First-principles data

Within r²SCAN+D4, CP2O3NF3 (P1) is found to have an average volume per atom of 15.2 Å^3/atom. RbScBr$_{3}$ (P6$_{3}$/mmc) was studied in r²SCAN+rVV10, where its theoretical density equals 4.03 g/cm^3 and its cohesive energy (E$_{coh}$) equals 3.78 eV/atom. Within r²SCAN+rVV10, Tl$_{2}$PbHfS$_{4}$ (C2/c) is found to have a theoretical density of 7.59 g/cm^3, an energy relative to competing phases of -9 meV/atom and a cohesive energy (E$_{coh}$) of 4.41 eV/atom. PdGeS (Cc) was studied in hybrid DFT (HSE06), where its computed band gap equals 0.90 eV. CsLa2CuSe6 (C2/c) (compare: mixture) was studied in PBE against the same mixture, where its energy above the competing phase assemblage with the Perdew-Burke-Ernzerhof functional equals -5 meV/atom. Within r²SCAN+U, ZnNiCo3O8 (Cm) is found to have a largest site-resolved magnetic moment of 2.77 μB, a μ_0M_s of 0.00 T and an energy by which FM order is favored over the best competing order of -26 meV per magnetic atom. Within DFT-PBE, Sc$_{3}$SiN (Pm$\bar{3}$m) is found to have a total magnetic moment per atom of 0.00 μ_B/atom. Within DFT (r2SCAN), Mg$_{3}$Au (P6$_{3}$cm) is found to have a ΔE$_{f}$ of -0.43 eV/atom.